crystal & symmetry & functional & result \\
\hline
AgTlSnCl3F3 & P1 & DFT-r2SCAN & m$_{e}$* 1.18 m_e \\
SSe$_{4}$SnZn$_{4}$ & R3m & HSE12s & volume 24.8 Å³/atom \\
D022 Al$_{3}$Hf & I4/mmm & optB88-vdW & density of states within about 0.2 eV of the Fermi energy 0.322 states/eV per atom; Fermi velocity averaged over the Fermi surface 6.499 10⁵ m/s \\
AlInSrTe$_{4}$ & P4/nbm & DFT-PBEsol & m$_{e}$* 0.20 m_e \\